Simulation summary

| formula | symmetry | system | method | remark | result |
|---|---|---|---|---|---|
| Fe8Ni4P5 | I4/m | - | DFT-PBE | - | total magnetic moment per atom 0.55 μB/atom |
| cubic calcium metastannate | - | - | DFT-PBEsol | - | electron band mass 0.22 m0 |
| TiGeO4 | Cmmm | -0.5% biaxial strain in the (010) plane | PET-OMAD-S (machine-learned potential) | - | atomic volume 9.8 Å³/atom |
| tetragonal GeSc2Se2Te2 | I-4m2 | +0.8% (001) biaxial strain | PET-OMat-S (machine-learned potential) | - | atomic volume 27.3 Å³/atom |
| rhombohedral TiMn3O6 | R3 | - | DFT-PBEsol | - | hole effective mass mh* harmonically averaged over directions 1.112 m0; maximum local spin moment 3.693 μ_B |
| tetragonal Al5P4As | I-4 | - | DFT-PBE | doubtful | electron band mass 0.32 m0 |
| tetragonal Cs2AuAsI6 | P4/mmm | P4/mmm-ordered, unlike-pair fraction 67% | PET-MAD-S 1.6 (machine-learned potential) | - | atomic volume 39.8 Å³/atom |
| TiO2 | P3221 | +0.8% biaxial strain in the (0001) plane | DFT-PBE | - | strain energy per atom 0.443 meV atom⁻¹; mean in-plane stress σ∥ (positive = tensile) 0.543 GPa |